Compound, Space group, System, Functional, Remark, Result
rutile germania, "P4_2/mnm, tetragonal", "Tc_Ge, charge 0, spin 3/2, about D2h symmetry", HSE, -, N↑ − N↓ summed over all Ge atoms 0.05 electrons; N↑ − N↓ summed over all O atoms 0.57 electrons; N↑ − N↓ summed over all Tc atoms 2.38 electrons
diamond-cubic germanium, "Fd-3m, cubic", "In_Ge–v_Ge, experimental lattice parameters, defect charge -2, spin state S = 1/2, approx. C2h", DD-PBE0 on HSE06 geometries, probably depends on the cell's size; sensitive to the k-mesh, N↑ − N↓ summed over all Ge atoms 0.99 electrons; N↑ − N↓ summed over all In atoms 0.01 electrons